## Ca5ZnO6 (C2/m)
r²SCAN results
static permittivity: 45.0